We ran B3LYP-D4/C-PCM on the titanium silicate model compound SiF3-OTi(OH)3 undergoing Si–O cleavage by HF combined with H3O⁺ in aqueous medium (3 further explicit waters, etchant at 1 mol/L, its parts already together, associative path) (remark: this method missed its lab check; the metal has fewer neighbors than in many solids, so may react far more easily than its film; the metal may hold too few waters; forms with a further bridge, which can be much lower, were left out) and found that its Gibbs free energy at 25 °C of the upper point relative to the lower point (points taken from the ωB97M-V barrier) is 29.5 kJ mol⁻¹.
We ran B3LYP-D4/C-PCM on aqueous-phase B–O bond breaking in the BF2-OSi(OH)3 borosilicate-glass cluster model by anionic OH⁻ with N(CH3)4⁺ (3 further explicit waters, etchant at 1 mol/L, its parts already together, associative path) (remark: this method missed its lab check) and found that its Gibbs free energy at 25 °C of the upper point relative to the lower point (points taken from the ωB97M-V barrier) is 95.7 kJ mol⁻¹.
When NH3-mediated Si–N bond cleavage in the Si(NHSiH3)3-NH2 cluster model of SiN_x in water (3 further explicit waters, etchant at 1 mol/L, associative path) is calculated with B3LYP-D4/C-PCM (remark: this method missed its lab check; ωB97M-V's Si-N barriers are far below those from measured etch rates), the Gibbs free energy at 25 °C of the upper point relative to the lower point (points taken from the ωB97M-V barrier) is 84.0 kJ mol⁻¹.
We ran B3LYP-D4/C-PCM on the aqueous cleavage of the Si-O bond of Si(NH2)3-OSiH3 (a cluster model of silicon oxynitride) by HF with HCl (3 further explicit waters, etchant at 1 mol/L, its parts already together, associative path) (remark: this method missed its lab check; probably overstates the barrier, as another protonated group would leave first) and found that its Gibbs free energy at 25 °C of the upper point relative to the lower point (points taken from the ωB97M-V barrier) is 96.4 kJ mol⁻¹.
When the aqueous cleavage of the Si-Si bond of SiH2-SiH2 in the ring SiH2(SiH2)4 (a cluster model of amorphous silicon) by water (3 further explicit waters, in pure water, direct path with no adduct) is calculated with B3LYP-D4/C-PCM (remark: this method missed its lab check), the Gibbs free energy at 25 °C of the upper point relative to the lower point (points taken from the ωB97M-V barrier) is 133.4 kJ mol⁻¹.
When the aqueous oxidation of the Si-H bond of SiH-H on an edge of a ten-atom cage cut from silicon and capped with H, as on a (100) face (a cluster model of silicon) by H2O2 with F⁻ (3 further explicit waters, etchant at 1 mol/L, its parts already together, multistep oxidation) is calculated with B3LYP-D4/C-PCM (remark: this method missed its lab check), the Gibbs free energy at 25 °C of the upper point relative to the lower point (points taken from the ωB97M-V barrier) is 118.3 kJ mol⁻¹.